Calculated properties

Crystal, Symmetry, Theory, Quadrupole coupling size (Bi) [MHz], Highest NQR line (Bi) [MHz]
monoclinic Na4LiBiO5, C2/m, DFT-r2SCAN, 522, 86.9